{"formula": "TiCuGa", "sg": "P-62m", "xc": "r2SCAN+SOC", "DOS within ~0.4 eV of EF [states/eV per atom]": 0.551}
{"formula": "InGeGaTe3", "sg": "P3m1", "case": "neutral Te vacancy (next to 3 Ga and 3 In), 24-atom cell", "xc": "r²SCAN", "DOS within ~0.4 eV of EF [states/eV per atom]": 0.361}